DFT results

[r2SCAN on r2SCAN+rVV10 geometries] trimethylsilylated α-cristobalite SiO2(101) (2.4 OSiMe3/nm², 2.4 OH/nm²), C atom (in a molecule with no bond to the surface; bonded to H and 2 C; one of 5 alike) of intact adsorbed aniline, coverage 0.61 × 10¹⁴ cm⁻² (remark: one of several forms of this termination): atoms-in-molecules (AIM) charge on C in the ground state = 0.04 e, Bader charge on C in the core-hole state, including the charge of the hole = -1.26 e, gain in QTAIM electron population of the adsorbate due to the core hole (exaggerates the charge transfer) = 0.09, spread of the C 1s initial-state shifts across like atoms (highest minus lowest) = 0.22 eV